Computed values

* triclinic Li3KGeS4 in P-1: DFT-r2SCAN average QTAIM atomic volume of K 21.9 Å³, average QTAIM atomic volume of Li 3.7 Å³, average QTAIM atomic volume of Ge 12.8 Å³, average QTAIM atomic volume of S 36.6 Å³
* orthorhombic Au2Pd3V in Cmmm: DFT-r2SCAN average QTAIM atomic volume of V 10.3 Å³, average QTAIM atomic volume of Pd 16.0 Å³, average QTAIM atomic volume of Au 17.7 Å³
* NaSrTmCl6 in P-31c: r²SCAN+rVV10 average QTAIM atomic volume of Na 9.8 Å³, average QTAIM atomic volume of Sr 18.9 Å³, average QTAIM atomic volume of Tm 13.7 Å³, average QTAIM atomic volume of Cl 34.5 Å³
* monoclinic strontium cobalt tungstate in C2/m: r²SCAN+U average QTAIM atomic volume of Sr 15.8 Å³, average QTAIM atomic volume of Co 8.8 Å³, average QTAIM atomic volume of W 8.3 Å³, average QTAIM atomic volume of O 12.7 Å³
* rhombohedral Ni2CoSc4 in R-3m: DFT-r2SCAN average QTAIM atomic volume of Sc 12.2 Å³, average QTAIM atomic volume of Co 19.7 Å³, average QTAIM atomic volume of Ni 26.6 Å³
* hexagonal PdCa2 in P-62m: DFT-r2SCAN average QTAIM atomic volume of Ca 16.8 Å³, average QTAIM atomic volume of Pd 47.2 Å³
* CaCu8As4 in I4/m: DFT-r2SCAN average QTAIM atomic volume of Ca 15.1 Å³, average QTAIM atomic volume of Cu 12.2 Å³, average QTAIM atomic volume of As 22.4 Å³
* C4H9N4Sb in P-1: r²SCAN+rVV10 average QTAIM atomic volume of Sb 26.0 Å³, average QTAIM atomic volume of C 8.6 Å³, average QTAIM atomic volume of N 14.3 Å³, average QTAIM atomic volume of H 7.0 Å³
* monoclinic ordered Na0.5Li0.5CuO2 in Cm: DFT-r2SCAN average QTAIM atomic volume of Na 7.7 Å³, average QTAIM atomic volume of Li 3.1 Å³, average QTAIM atomic volume of Cu 10.4 Å³, average QTAIM atomic volume of O 14.5 Å³
* Sc3Si5 in Fdd2: DFT-r2SCAN average QTAIM atomic volume of Sc 11.1 Å³, average QTAIM atomic volume of Si 20.5 Å³
* HgCdSeS in R3m: r²SCAN+rVV10 average QTAIM atomic volume of Hg 26.1 Å³, average QTAIM atomic volume of Cd 21.4 Å³, average QTAIM atomic volume of Se 30.8 Å³, average QTAIM atomic volume of S 29.5 Å³
* tetragonal HgCuAgSiS4 in I-4: DFT-r2SCAN average QTAIM atomic volume of Ag 21.1 Å³, average QTAIM atomic volume of Cu 13.8 Å³, average QTAIM atomic volume of Hg 24.1 Å³, average QTAIM atomic volume of Si 6.1 Å³, average QTAIM atomic volume of S 25.1 Å³
* orthorhombic AuCaGe in Pnma: DFT-r2SCAN average QTAIM atomic volume of Ca 13.5 Å³, average QTAIM atomic volume of Au 27.5 Å³, average QTAIM atomic volume of Ge 22.1 Å³
* tetragonal Co2Ca4SrN4 in P4/ncc: DFT-r2SCAN average QTAIM atomic volume of Sr 21.1 Å³, average QTAIM atomic volume of Ca 14.0 Å³, average QTAIM atomic volume of Co 23.2 Å³, average QTAIM atomic volume of N 19.5 Å³
* C20H13ClO3 in P-1: r²SCAN+rVV10 average QTAIM atomic volume of C 10.4 Å³, average QTAIM atomic volume of H 6.4 Å³, average QTAIM atomic volume of O 15.8 Å³, average QTAIM atomic volume of Cl 29.5 Å³
* triclinic ScPSe3S in P-1: r²SCAN+rVV10 average QTAIM atomic volume of Sc 10.9 Å³, average QTAIM atomic volume of P 13.4 Å³, average QTAIM atomic volume of Se 31.3 Å³, average QTAIM atomic volume of S 29.0 Å³
* tetragonal InSr8 in I4/mmm: DFT-r2SCAN average QTAIM atomic volume of Sr 44.9 Å³, average QTAIM atomic volume of In 78.4 Å³
* monoclinic Al3Au3Sr in P21/m: DFT-r2SCAN average QTAIM atomic volume of Sr 20.1 Å³, average QTAIM atomic volume of Au 32.6 Å³, average QTAIM atomic volume of Al 9.5 Å³
* orthorhombic Sc7As2Te2 in Imm2: DFT-r2SCAN average QTAIM atomic volume of Sc 15.4 Å³, average QTAIM atomic volume of As 31.1 Å³, average QTAIM atomic volume of Te 36.7 Å³
* Ga2GeSe6 in C2/c: r²SCAN+rVV10 average QTAIM atomic volume of Ga 14.7 Å³, average QTAIM atomic volume of Ge 16.4 Å³, average QTAIM atomic volume of Se 34.6 Å³
* CaYZn3 in Cmcm: DFT-r2SCAN average QTAIM atomic volume of Ca 16.6 Å³, average QTAIM atomic volume of Y 16.9 Å³, average QTAIM atomic volume of Zn 25.9 Å³
* monoclinic CeCaRb2Se4 in P2/m: r²SCAN+rVV10 average QTAIM atomic volume of Rb 28.7 Å³, average QTAIM atomic volume of Ca 14.1 Å³, average QTAIM atomic volume of Ce 19.9 Å³, average QTAIM atomic volume of Se 39.8 Å³
* tetragonal ordered RhIn0.75Ga0.25 in P4/mmm: DFT-r2SCAN average QTAIM atomic volume of Rh 17.5 Å³, average QTAIM atomic volume of In 14.8 Å³, average QTAIM atomic volume of Ga 11.2 Å³
* hexagonal iron(III) fluoride in P6/mmm: r²SCAN+U average QTAIM atomic volume of Fe 7.2 Å³, average QTAIM atomic volume of F 15.0 Å³
* Rb2TlGa3F12 in R-3m: DFT-r2SCAN average QTAIM atomic volume of Rb 28.9 Å³, average QTAIM atomic volume of Tl 26.3 Å³, average QTAIM atomic volume of Ga 6.5 Å³, average QTAIM atomic volume of F 14.9 Å³
* BeB12C2 in R-3m: DFT-r2SCAN average QTAIM atomic volume of Be 2.0 Å³, average QTAIM atomic volume of B 6.7 Å³, average QTAIM atomic volume of C 14.7 Å³
* hexagonal Al11Ga in P6/mmm: DFT-r2SCAN average QTAIM atomic volume of Ga 19.6 Å³, average QTAIM atomic volume of Al 16.3 Å³
* hexagonal Gd3WO9B in P63: DFT-r2SCAN average QTAIM atomic volume of Gd 14.1 Å³, average QTAIM atomic volume of W 8.9 Å³, average QTAIM atomic volume of B 1.4 Å³, average QTAIM atomic volume of O 13.2 Å³
* monoclinic MoLiBr6 in C2/m: r²SCAN+U+rVV10 average QTAIM atomic volume of Li 3.8 Å³, average QTAIM atomic volume of Mo 13.0 Å³, average QTAIM atomic volume of Br 33.9 Å³
* rhombohedral Al2Fe5 in R-3m: DFT-r2SCAN average QTAIM atomic volume of Fe 13.9 Å³, average QTAIM atomic volume of Al 7.9 Å³
* monoclinic NiCr3N in P21/m: DFT-r2SCAN average QTAIM atomic volume of Cr 10.6 Å³, average QTAIM atomic volume of Ni 14.6 Å³, average QTAIM atomic volume of N 9.5 Å³
* melilite-type ZnSr2Ge2O7: DFT-r2SCAN average QTAIM atomic volume of Sr 17.4 Å³, average QTAIM atomic volume of Zn 10.6 Å³, average QTAIM atomic volume of Ge 8.4 Å³, average QTAIM atomic volume of O 16.4 Å³